First-principles data

At the OFR2 level, the (0 0 1) surface plane of TiGa₂ in I4₁/amd, no. 141 (6.0 Å thick film) (remark: doubtful: it includes the strain energy of another functional's geometry) shows a surface energy per unit area of 1.42 J m⁻².
According to HSE06, the (100) surface of MgTi2Ir2 in P4/mbm (11.1 Å film) (remark: doubtful: it includes the strain energy of another functional's geometry) has a surface energy per unit area of 2.29 J m⁻².
At the PBEsol level, the (100) surface of BaCuSi in P4/nmm (8.3 Å film) shows a surface energy per unit area of 0.79 J m⁻².
According to r2SCAN, the (1 1 0) surface plane of Hf₂ZrCoCu₂Al₃ in Amm2, no. 38 (5.6 Å thick film) has a surface energy per unit area of 2.37 J m⁻².
According to SevenNet-l3i5 (machine-learned potential), the (0 1 0) surface plane of CuGeNO in Pmc2₁, no. 26 (20.2 Å thick film) has a surface energy per unit area of 1.33 J m⁻².
At the HSE06 level, the (1 0 1) surface plane of CoNi₄Si₁₀ in I4/m, no. 87 (9.1 Å thick film) (remark: doubtful: it includes the strain energy of another functional's geometry) shows a surface energy per unit area of 1.66 J m⁻².
At the r2SCAN level, the (1 0 1) surface plane of IrNiSn₄ in P4/mmm, no. 123 (14.5 Å thick film) shows a surface energy per unit area of 0.73 J m⁻².
At the WC level, the (100) surface of SrPt2GaAl in I-4m2 (4.2 Å film) (remark: doubtful: it includes the strain energy of another functional's geometry) shows a surface energy per unit area of 1.28 J m⁻².
At the PBEsol level, the (1 1 0) surface plane of Ti₂WCu in P4/mmm, no. 123 (4.5 Å thick film) shows a surface energy per unit area of 2.27 J m⁻².
At the HSE06 level, the (1 0 1) surface plane of TaMn₅Al₄ in P4/mmm, no. 123 (11.7 Å thick film) (remark: doubtful: it includes the strain energy of another functional's geometry) shows a surface energy per unit area of 1.53 J m⁻².
At the PET-OMat-S (machine-learned potential) level, the (10-10) surface of LiPrGe in P-62m (6.2 Å film) shows a surface energy per unit area of 0.98 J m⁻².
According to r²SCAN+SOC, the (1 0 0) surface plane of In₂Ga₂S₅Se in C2, no. 5 (13.9 Å thick film) (remark: doubtful: it includes the strain energy of another functional's geometry) has a surface energy per unit area of 0.15 J m⁻².